Formula & Case & Functional & Remark & Result \\
\hline
amorphous SiO2 with 4.1 OH per nm², carrying the product of O-H* + Ru(C6H6)(chd) → O-Ru(C6H6)(chd·H)* & H2 adsorbed, 1.45 nm² cell, gas at 10 Pa & transition-state theory on r2SCAN+rVV10 & not checked against measurements; one patch of a glass that a learned potential made; the precursor's own reaction is doubtful; the reference surface relaxed to a lower form; the slab has a lower form & log10 of the fractional coverage of physisorbed or chemisorbed intact molecules in equilibrium with the gas at 250 °C, not counting reactions -8.2 \\
H2O* + I* → HI* + OH* on the Si-terminated (10-11) surface of hexagonal MoSi2 & - & harmonic transition-state theory on r2SCAN+rVV10//rev-vdW-DF2 & the same calculation in rev-vdW-DF2 missed its lab check on barriers & log10 of the reverse rate coefficient in s⁻¹ per surface site at 300 °C, for unit coverages of the reacting species 9.8 \\
hydrogen-passivated (2×1) reconstruction of the silicon (001) surface, outside the reaction site & reaction AsH3(g) → AsH2* + H* (dissociative adsorption; AsH2 goes to the Si atom and H to the Ge atom) at the two atoms of one dimer (bare Si and bare Ge), A = 2.36 nm² per surface cell & ωB97M-V//r2SCAN+rVV10 & r2SCAN+rVV10 missed its lab check on barriers & transition-state energy relative to the adsorbed state 0.83 eV; transition-state energy relative to the separated reactants -0.11 eV; backward reaction barrier 2.25 eV \\
surface reaction Ti(C2H4)I3(a) → TiI3(a) + C2H4(a) over Al-terminated TiAl(110) (γ phase) & - & harmonic transition-state theory on rev-vdW-DF2 & this method missed its lab check on barriers & log10 of the rate constant of the forward reaction in s⁻¹ at 200 °C 8.2; log10 of the rate constant of the forward reaction in s⁻¹ at 300 °C 9.1; log10 of the rate constant of the forward reaction in s⁻¹ at 400 °C 9.7; log10 of the reverse rate coefficient in s⁻¹ per surface site at 300 °C, for unit coverages of the reacting species 11.4 \\
InGaZnO4 quenched into the amorphous state at 270 K ps⁻¹ & O vacancy (charge +1; the missing O was bonded to 1 In and 2 Zn; nearest metals Zn at 1.7 Å, In at 1.9 Å, Zn at 2.3 Å, In at 3.3 Å and Zn at 3.3 Å) & HSE06 on r2SCAN geometries & not checked against measurements; a learned potential made the glass; it may ionize in a larger cell; this form is never the stable one in HSE06 & rms EPR linewidth ΔB_rms (whole pattern, In, Ga and H hyperfine structure) 436.7 mT; rms width of the whole ESR spectrum from In, Ga and H hyperfine coupling with the dominant nucleus omitted 15.7 mT; spin delocalization (participation ratio, fraction of the ~170-atom cell) 0.034 \\
hexagonal boron nitride & vanadium dopant on a B site, Δμ_i = 0 for all elements, relative to the elemental phases & r2SCAN+rVV10 with HSE06 band edges & not converged with the cell's size; not checked against measurements & defect formation energy at mid-gap 3.99 eV; lowest-formation-energy charge state at midgap 0.00 e \\
O atom elimination from SeOBr upon gas-phase electron capture to leave the SeBr⁻ anion & - & PBE0-D3(BJ)//ωB97X-D3(BJ) & not checked against measurements & thermochemical threshold at 0 K 1.50 eV \\
gas-phase reaction SiI4 + H2O → SiI3(OH) + HI & - & r2SCAN-D4//PBE0-D3(BJ) & not checked against measurements; the barrier from the reactants' complex may be much higher & H_TS − ΣH(separated reactants) at 298 K, one step 68.0 kJ/mol \\
perovskite SrTiO3 with 6 Sr replaced by Ba in a supercell of 8 formula units & one quasi-random cell, stress-free, space group Cm, pseudocubic axes a ≤ b ≤ c, single domain at 0 K and fixed strain & r2SCAN+rVV10 with PBEsol's Born charges and ε∞ & this method missed its lab check; functionals disagree over twofold along one direction; the cell is polar, so this may be a frozen ferroelectric's response; omits the quantum motion that keeps real SrTiO3 non-polar & average static permittivity ⟨ε_s⟩ 69.4; static κ along the a axis 78.3; static κ along the b axis 64.9; c-axis static κ 64.9 \\
non-crystalline In-Zn oxide of metal composition In:Zn = 1:1 & O atom (bonded to 1 In and 3 Zn; 2.59 Å from the defect) at an O vacancy holding one H (charge +1; as H on metal; the missing O was bonded to 1 In and 3 Zn; nearest metals Zn at 1.7 Å, In at 2.2 Å, Zn at 2.4 Å, Zn at 2.5 Å and In at 3.3 Å) & LAK on r2SCAN geometries & such values missed their lab check; a learned potential made the glass & ¹⁷O quadrupole coupling constant (C_Q) -3.41 MHz \\
gaseous HfMeCl & name: chloro(methyl)hafnium & binary-encounter-Bethe (BEB) theory on Hartree-Fock orbitals with an ωB97M-V threshold & not checked against measurements; Hartree-Fock's electronic state may differ from DFT's & peak electron-impact TICS 11.5 Å²; incident electron energy at maximum ionization cross section 63 eV \\
(0001) face of SiC (4H polytype) bearing one OH per uppermost Si atom & Al atom (bonded to 2 C and Cl, and to O of the surface) of intact adsorbed AlMe2Cl, at a coverage of 1.02/nm² & r2SCAN ΔSCF on r2SCAN+rVV10 geometries & not checked against measurements; an idealized termination & Al 2p3/2 binding energy shift relative to Al bonded to 2 C and Cl in gas-phase AlMe2Cl -2.34 eV; initial-state part of the Al 2p3/2 shift (relative to Al bonded to 2 C and Cl in gaseous AlMe2Cl) -1.08 eV; final-state (screening) part of the Al 2p3/2 shift (relative to Al bonded to 2 C and Cl in gaseous AlMe2Cl) -1.26 eV \\